Calculated properties

| formula | case | method | remark | result |
|---|---|---|---|---|
| fluorine substituting for oxygen in amorphous InGaZnO$_{4}$ generated with a cooling rate of 270 K/ps | n-type limit (E$_{F}$ at the CBM), chemical potentials set by ½F$_{2}$ and ½O$_{2}$, original first shell of the O site: Zn at 1.93 Å, In at 2.06 and 2.13 Å | r2SCAN | a learned potential made the glass; not checked against measurements; one site in one model; in a larger cell the conduction band may take its electrons | defect formation energy, q = -1 0.67 eV |
| OH on Br/Mo(110) at an Br precoverage of 6.2 atoms/nm² | in-plane cell area 1.12 nm² | RPBE//rev-vdW-DF2 | the same calculation in rev-vdW-DF2 missed its lab check on clean surfaces | formation energy (reference species: H$_{2}$O(g), H$_{2}$(g)) -0.64 eV; E$_{ads}$ − E$_{ads}$(clean surface), positive if weaker 0.24 eV |
| adsorbed WHCl$_{5}$ on W(110) | - | rev-vdW-DF2 | this method missed its lab check; a pose with a barely broken bond is lower; some starts fell apart, so it may be short-lived | formation energy referenced to solid W and gas-phase HCl and H$_{2}$ -5.84 eV |
| Ni(C$_{2}$H$_{5}$)Cl(ads) on NiAl(110) with Al/Ni termination | - | rev-vdW-DF2 | this method missed its lab check | ΔE$_{form}$ (ref. Ni(s), CH$_{4}$(g), HCl(g), H$_{2}$(g)) 0.53 eV |